Calculated properties

clean c-TaN(100) substrate, distorted, after NH adsorption (molecular adsorption, coverage 0.65 nm⁻²) was studied in vdW-DF2 (remark: the thin slab distorts; the surface is metastable, as it has a lower form), where its shortest bond from adsorbate N to surface Ta equals 1.79 angstrom.